DFT results

Crystal  System  Method  Energy relative to the unstrained cell [meV/atom]  Mean in-plane stress, positive in tension [GPa]
delafossite LaCuO₂  +2.4% (0001) biaxial strain, out-of-plane dimension fixed  GGA-PBEsol  14.17  5.078